First-principles data

aqueous conversion of [CeF5(H2O)2]⁻ (pentagonal bipyramidal, singlet) to [CeF5]⁻ (trigonal bipyramidal, singlet), atom balance closed with H2O(liq) by PBE0-D3(BJ)/SMD//B3LYP-D4 with no outer waters (remark: not checked against measurements) → standard Gibbs energy change (ΔG°, 25 °C) -12.6 kJ mol⁻¹
monoclinic zirconia, Fe_Zr, charge +1, spin 5/2, about C1 symmetry, nucleus: O with 1 Fe at 1.80 Å and 2 Zr at 2.17 to 2.21 Å, 1.8 Å from the atom with the most spin by HSE → principal component of A(¹⁷O) with the smallest absolute value 1.69 MHz, ¹⁷O HFC principal value Aii (second largest in magnitude) -5.77 MHz, largest-magnitude principal value of the ¹⁷O hyperfine tensor -14.2 MHz, A_iso^core(¹⁷O) 3.38 MHz
bare RuAl(110), Ru atom (in C8H10O2Ru; bonded to 6 C, and to 2 Al of the surface) of reacted tricarbonyl(2,3-dimethylbutadiene)ruthenium (split into C8H10O2Ru (on Al and Ru) and CO (on Ru)), coverage 1.00 per nm² by r2SCAN ΔSCF on r2SCAN+rVV10 geometries (remark: its lab check passed, but had no case like this; other products may be lower; less sure for a transition metal in a compound) → Ru 3d5/2 chemical shift referenced to the substrate's own Ru 3d5/2 line 1.12 eV, initial-state contribution to the Ru 3d5/2 core-level shift relative to the substrate peak 0.90 eV, relaxation contribution to the Ru 3d5/2 chemical shift with respect to the substrate peak 0.22 eV
electron-induced breakup of a free Al(NCO) molecule into atomic aluminum, the NCO⁺ cation and 2 outgoing electrons by CCSD(T)//ωB97X-D3(BJ) (remark: not checked against measurements) → thermodynamic threshold (T = 0 K) 16.97 eV